Crystal; Symmetry; System; Functional; Remark; Maximum zone-center phonon frequency (no LO-TO splitting) [1/cm]
BaMgSeTe; R3m; -; SevenNet-l3i5+D3(BJ) (machine-learned potential); without LO-TO splitting; 204
SmMn2AlAs; I4mm; -; SevenNet-0 (machine-learned potential); without LO-TO splitting; 323
rock salt TiN; -; +2% uniaxial strain along [001]; SevenNet-l3i5 (machine-learned potential); without LO-TO splitting; 497
HfSiCSn; R3m; -; rVV10; without LO-TO splitting; 700